We ran r²SCAN on a Ga atom (bonded to 5 O at 1.86 to 2.10 Å) in amorphous phase of In-Ga-Zn-O with 2:1:1 cation stoichiometry (sample 2, generated by quenching, no defect introduced) (remark: such values missed their lab check; a learned potential made the glass) and found that its C_Q (e²qQ/h) of ⁷¹Ga is -14.8 MHz and its EFG asymmetry parameter η is 0.69.

When a Ga atom (neighbours O at 1.83, 1.85, 1.85 and 1.94 Å; nearest metal Zn at 2.86 Å; 4.21 Å from the defect) at an O vacancy holding two H (charge +1; as H2; the missing O was bonded to 2 In and 1 Ga; nearest metals In at 2.1 Å, Ga at 2.3 Å, In at 3.0 Å, Ga at 3.7 Å and Ga at 3.8 Å) in InGaZnO$_4$ in the amorphous phase is calculated with HSE06 on r2SCAN geometries (remark: not checked against measurements; a learned potential made the glass; it may ionize in a larger cell; this method's Ga and In couplings were 30 to 70% too small in two measured radicals; the isotropic part lacks core polarization; this form is never the stable one in HSE06), the isotropic hyperfine coupling a$_{iso}$ of gallium-69 is 122 MHz, the ⁶⁹Ga principal hyperfine coupling (smallest in magnitude) is 120 MHz, the ⁶⁹Ga hyperfine coupling A$_{yy}$ (intermediate-magnitude principal value) is 120 MHz and the ⁶⁹Ga hyperfine coupling A$_{zz}$ (largest-magnitude principal value) is 127 MHz.

When the reaction [C4H9O3P]H* + HfCp(NMe2)3 → [C4H9O3P]Hf(C5H5)(NMe2)2* + HNMe2 (HfCp(NMe2)3 = (cyclopentadienyl)tris(dimethylamido)hafnium) at a full inhibitor layer of butylphosphonic acid (bound by BuPO3H2 + OH* → PC4H10O3* + H2O; 3.4 per nm²) on amorphous SiO2 with 4.1 OH per nm² (1.45 nm² cell) is calculated with HSE06-D3(BJ)//r2SCAN+rVV10 (remark: not checked against measurements; one patch of a glass that a learned potential made; the slab has a lower form; the top may be a constrained point on the way into the layer), the transition-state level, with the zero of energy at the separated reactants is -0.36 eV.

We ran r2SCAN on r2SCAN+rVV10 geometries on a surface Si atom (bonded to H and 2 Si, and to Cl of the adsorbate; 0.1 Å above the adsorbate-free surface's top heavy atom) beside reacted ClF3 (split into Cl (on Si) and 3 × F (on Si)) on silicon (100) surface in the 2×1 reconstruction with one hydrogen atom bonded to each dimer atom (surface coverage 0.85 nm⁻²) (remark: other products may be lower) and found that its Bader charge on Si in the ground state is 1.34 e and its final-state partial charge on Si from Bader analysis, including the charge of the core hole is 0.21 e.

When the dication [Al(C$_6$H$_5$O$_3$)(H$_2$O)$_4$]²⁺ in water (octahedral, singlet, ligand bound by 1 carbonyl O and 1 phenolic O; ligand, in any protonation state: maltolate) is calculated with B3LYP-D4/C-PCM with no outer waters, the O-H bond distance (most positive H) is 0.973 Å, the vibrational ZPE is 539.3 kJ/mol and the ligancy of Al is 6.

We ran r²SCAN on a Ga atom (neighbours O at 1.81, 1.82 and 1.83 Å; nearest metal Ga at 2.71 Å; 1.75 Å from the defect) at an O vacancy (charge +1; the missing O was bonded to 1 In and 2 Ga; nearest metals Ga at 1.7 Å, Ga at 1.7 Å, In at 2.6 Å, In at 3.6 Å and In at 3.9 Å) in amorphous In-Ga mixed oxide with a molar In-to-Ga ratio of 1:1 (remark: not checked against measurements; a learned potential made the glass; this method's Ga and In couplings were 30 to 70% too small in two measured radicals; the isotropic part lacks core polarization; this form is never the stable one in HSE06) and found that its isotropic hyperfine coupling a$_{iso}$ of gallium-69 is 583 MHz, its ⁶⁹Ga principal hyperfine coupling (smallest in magnitude) is 529 MHz, its ⁶⁹Ga hyperfine coupling A$_{yy}$ (intermediate-magnitude principal value) is 534 MHz and its ⁶⁹Ga hyperfine coupling A$_{zz}$ (largest-magnitude principal value) is 686 MHz.

When tetrakis(dimethylamido)hafnium adsorbed on a full inhibitor layer of aniline (bound by aniline → C6H6N* + ½ H2; 1.9 per nm²), less one molecule per cell, on Ru(0001) (clean surface) (A = 1.57 nm², P = 10 Pa) is calculated with transition-state theory on optB88-vdW//r2SCAN+rVV10 (remark: not checked against measurements; with estimated vibrations), the log10 θ$_{eq}$ of the intact molecule at 250 °C, neglecting reactions is 0.0.

When tantalum on an aluminum site at an antiphase domain boundary lying on (110) in AlIr (Pm$\bar{3}$m) (1/2[1$\bar{1}$1] shift, after a sideways translation away from the ideal geometry) is calculated with PBEsol on r2SCAN geometries (remark: not checked against measurements; the reference site may not be converged), the ΔE$_{seg}$ (site adjacent to the fault plane, nearest position, negative = segregation favored) is -1.105 eV.